DFT results

the reaction Ru(CH2C(CH)CH2)(C6H6)* → Ru(C6H6)* + CH2C(CH)CH2* on Ru(0001) | harmonic transition-state theory on rev-vdW-DF2 (remark: this method missed its lab check on barriers) | log10 of the forward rate constant in s⁻¹ (200 °C) 9.6 | log10 of the forward rate constant in s⁻¹ (300 °C) 10.2 | log10 of the forward rate constant in s⁻¹ (400 °C) 10.6 | log10 of the backward rate constant in s⁻¹ (300 °C, per site at unit coverages) 9.6
Mo(CH3)Cl(a) → MoCl(a) + CH3(a) on the molybdenum (110) surface | harmonic transition-state theory on optB88-vdW//rev-vdW-DF2 (remark: the same calculation in rev-vdW-DF2 missed its lab check on barriers) | log10 of the forward rate constant in s⁻¹ (200 °C) 3.7 | log10 of the forward rate constant in s⁻¹ (300 °C) 5.2 | log10 of the forward rate constant in s⁻¹ (400 °C) 6.3 | log10 of the backward rate constant in s⁻¹ (300 °C, per site at unit coverages) 6.3